First-principles data

Compound  Space group  System  experiment  Method  Result
MgGaCrO₄  P4₁22  -  -  r²SCAN+U  bulk modulus 186 GPa
Cs₅SbSe₄Cl₂  Amm2  121Sb Mössbauer spectrum  -  r²SCAN+rVV10  isomer shift against InSb (Sb) 1.86 mm/s; quadrupole coupling (Sb) -1.36 mm/s; field gradient Vzz (Sb) 3.11 ×10²¹ V/m²; field gradient's asymmetry (Sb) 0.62
Y₂RhCu₃  Fmmm  -  -  r2SCAN  permittivity at 633 nm (ε1) -3.7; permittivity at 633 nm (ε2) 21
LaScSe₂  R3̄m  -  -  r2SCAN  bulk modulus 79 GPa
Ba₂Sr₃Al₅Sn  P6̄m2  -  -  r2SCAN  elastic constant (C11) 68.0 GPa; elastic constant (C12) 23.5 GPa; elastic constant (C13) 18.6 GPa; elastic constant (C33) 68.4 GPa; elastic constant (C44) 24.6 GPa
K₂Sr₃I₈  C2/m  -  -  r²SCAN+rVV10  electrons per atom (filled shells, K 3p) 6.0; band centre from the valence band top (filled shells, K 3p) -12.53 eV; electrons per atom (filled shells, I 5p) 5.7; band centre from the valence band top (filled shells, I 5p) -0.89 eV
Cu₄InGa  F4̄3m  -  -  r2SCAN  shear modulus 50.0 GPa; Young's modulus 132 GPa; Poisson ratio 0.32; density 8.78 g/cm³; hydrostatic bulk modulus 122 GPa; universal anisotropy index 0.14
La₂PdPtAu  P2₁/m  -  -  r2SCAN  nearest neighbours (Pd–Pt) 2.75 Å; nearest neighbours (Pd–Au) 2.86 Å; nearest neighbours (La–Pt) 2.97 Å; nearest neighbours (La–Pd) 3.01 Å
zinc-blende MgSe  -  -  MgSe (phase not stated): refractive index 2.44 (at 589 nm); MgSe (rock salt, Fm-3m): electronic permittivity 5.9  r²SCAN+rVV10 shifted to the HSE06 gap  refractive index at long wavelengths 2.09; electronic permittivity 4.36; refractive index at 589 nm 2.17; Abbe number 19; onset of direct absorption at 1 per μm 3.68 eV; calculated onset above band gap 0.02 eV
MgIrIn  Pmmm  -  -  r2SCAN  field gradient Vzz (Mg) 3.76 ×10²¹ V/m²; field gradient's asymmetry (Mg) 0.67; quadrupole coupling size (Mg) 18.1 MHz; highest NQR line (Mg) 5.07 MHz; field gradient Vzz (In) 31.0 ×10²¹ V/m²; field gradient's asymmetry (In) 0.75
Mg₂CoF₆  R3  -  -  r²SCAN+U  elastic constant (C11) 112 GPa; elastic constant (C12) 44.7 GPa; elastic constant (C13) 44.1 GPa; elastic constant (C33) 112 GPa; elastic constant (C44) 39.2 GPa; elastic constant (C14) -4.3 GPa
SrPd₅Ag₇  Imm2  -  -  r2SCAN  mean Bader charge (Sr) 1.46 e; mean Bader charge (Pd) -0.31 e; mean Bader charge (Ag) 0.01 e
NaCd₂AlSe₄  I4̄2m  -  -  r²SCAN+rVV10  field gradient Vzz (Al) 0.27 ×10²¹ V/m²; field gradient's asymmetry (Al) 0.00; quadrupole coupling size (Al) 0.962 MHz; highest NQR line (Al) 0.289 MHz; field gradient Vzz (Se) -16.2 ×10²¹ V/m²; field gradient's asymmetry (Se) 0.01
LaAu₄Ge₂  P4₂/mnm  -  -  r2SCAN  states at the Fermi level per eV per atom of its element (La 5d) 0.62; states at the Fermi level per eV per atom of its element (La 4f) 0.095; states at the Fermi level per eV per atom of its element (Au 5d) 0.12; states at the Fermi level per eV per atom of its element (Ge 4s) 0.060; states at the Fermi level per eV per atom of its element (Ge 4p) 0.49
Ag2InSbS4  Pmn21  -  -  r²SCAN+rVV10  elastic constant (C11) 122 GPa; elastic constant (C12) 42.0 GPa; elastic constant (C13) 40.1 GPa; elastic constant (C22) 49.7 GPa; elastic constant (C23) 22.8 GPa; elastic constant (C33) 65.4 GPa
Y3Mg3N  Fd-3m  -  -  r2SCAN  formation energy -0.58 eV/atom
TaRhAuZn  P4mm  -  -  r2SCAN  formation energy -0.36 eV/atom
Cs2RbPb2Cl7  I4/mmm  -  -  r²SCAN+rVV10  formation energy -1.86 eV/atom
Ag₃RuBr₂F₆  C2/m  -  -  r²SCAN shifted to the HSE06 gap  calculated onset above band gap 0.15 eV; onset of direct absorption at 10 per μm 1.20 eV; direct absorption at 589 nm 0.13 per μm; efficiency of an ideal solar cell 0.5 μm thick by direct absorption 24.5 %
Zr₆AlC₄  Cmcm  -  -  r2SCAN  interband ε2 (0.5 eV) 33; interband ε2 (0.75 eV) 27; interband ε2 (1 eV) 23; interband ε2 (1.25 eV) 20; interband ε2 (1.5 eV) 16; interband ε2 (2 eV) 14
TaIr₂Zn  Pmmm  -  -  r2SCAN  mean interband ε2 from 800 to 2500 nm 13
MnTe₂S₆  C2/m  -  -  r²SCAN+rVV10 shifted to the HSE06 gap  refractive index at long wavelengths 4.14; electronic permittivity 17.2; refractive index at 589 nm 3.73; birefringence at long wavelengths 1.201; birefringence at 589 nm 0.714; onset of direct absorption at 1 per μm 0.56 eV
KZrF₅  P1̄  -  -  r²SCAN shifted to the HSE06 gap  onset of direct absorption at 1 per μm 8.15 eV; calculated onset above band gap 0.04 eV; onset of direct absorption at 10 per μm 8.39 eV; direct absorption at 589 nm 0.00 per μm; efficiency of an ideal solar cell 0.5 μm thick by direct absorption 0.0 %
NbMnAl  Imma  -  -  r²SCAN with spin–orbit coupling  magnetic anisotropy constant 0.64 MJ/m³; magnetic anisotropy energy 0.18 meV per magnetic atom